the aqueous conversion of [Zn(CHO2)(H2O)5]⁺ (octahedral, singlet, ligand bound by 1 carboxyl O) to [Zn(CHO2)(H2O)3]⁺ (trigonal bipyramidal, singlet, ligand bound by 2 carboxyl O) (balanced by liquid water; ligand, in any protonation state: formate) was studied in PBE0-D3(BJ)/SMD//B3LYP-D4 with no outer waters (remark: not checked against measurements), where its standard Gibbs free energy change at 25 °C equals 9.2 kJ mol⁻¹.
Within harmonic transition-state theory on r²SCAN+rVV10//rev-vdW-DF2, SiCl4(ads) → SiCl3(ads) + Cl(ads) on Si-terminated IrSi(011) (axes b < a < c) (remark: the same calculation in rev-vdW-DF2 missed its lab check on barriers) is found to have a 200 °C forward rate constant, log10(k/s⁻¹) of 3.9, a 300 °C forward rate constant, log10(k/s⁻¹) of 5.4, a 400 °C forward rate constant, log10(k/s⁻¹) of 6.5, a log10(k_rev/s⁻¹) at 300 °C, per site at unit coverages of -11.1 and a log10 of the reactive uptake coefficient per gas-surface collision at T = 300 °C of -6.1.
Within r2SCAN, the N(O) defect in monoclinic HfO2 (P21/c) (on O bonded to 3 Hf at 2.08 Å on average, magnetization 0 μB per cell at charge +1 and 1 μB per cell at charge 0) (remark: one charge is never the lowest (negative U); a lower electronic state was found; one vibration describes it poorly; such values missed their lab check) is found to have a Huang-Rhys parameter for charge state +1, from the relaxed geometry of charge state 0 of 23, an accepting-mode phonon energy ħΩ for charge state +1, along the +1/0 configuration coordinate of 61 meV and an accepting-mode phonon energy ħΩ for charge state 0, along the +1/0 configuration coordinate of 35 meV.
the aqueous cleavage of the Zr-N bond of ZrF3-NHZr(OH)3 (a cluster model of the oxidised surface of a nitride of Zr) by F⁻ (3 further explicit waters, etchant at 1 mol/L, a path on which the metal first binds the new group) was studied in LC-ωPBE-D3(BJ)/SMD//B3LYP-D4 (remark: this method missed its lab check; the metal has fewer neighbors than in many solids, so may react far more easily than its film; the metal may hold too few waters; ωB97M-V's barriers on metals are below measured ones; forms with a further bridge, which can be much lower, were left out), where its Gibbs energy of activation at 25 °C taken as the largest increase from the reactants or any preceding minimum equals 88.3 kJ mol⁻¹ and its log10 of the pseudo-first-order Eyring rate constant per bond in s⁻¹ at 25 °C and 1 mol/L etchant equals -2.7.
Within HSE06, Si_Hf in a stack of (001)-oriented m-HfO2 between (001)-oriented Ti3AlC electrodes (2.9 Å off the electrode's outermost plane at interface 1, site: 6 O, 7.5×10¹³ per cm²) (remark: one site in one model; another form of the defect shifts it differently; run without spin; only its sign was checked against measurements) is found to have a shift in electron barrier height (positive if the EWF increases) of 0.04 eV.
Within optB88-vdW, SF4 adsorbed on bare TiSi2(001), Strukturbericht type C54 (coverage 0.64 per nm², reacted: split into S (on Si and Ti), 3 × F (on Ti) and F (on Si and Ti), 4 S-F bonds opened) (remark: the thin slab distorts; the surface is metastable, as it has a lower form) is found to have a minimum F-Ti distance between adsorbate F and surface Ti of 1.81 angstrom.
Within CCSD(T) with measured sublimation enthalpies and rev-vdW-DF2's formation energy of the solid, the reaction 3 Mo(CO)6(g) + SiH3N(CH3)2(g) → Mo3Si(s) + CH3NCH2(g) + 18 CO(g) + 2 H2(g) is found to have a heat of reaction at 298 K (ΔH) of 7.56 eV.
F interstitial in an amorphous Ga-Zn mixed oxide (Ga:Zn = 2:1 by moles of metal) (site of a twofold-coordinated fluoride anion at charge -1, F–Ga distances of 2.05 and 2.05 Å, Fermi energy at the conduction band edge, with respect to ½F2) was studied in HSE06 (remark: a learned potential made the glass; not checked against measurements; one site in one model), where its formation energy of the defect in the -1 charge state equals -3.41 eV.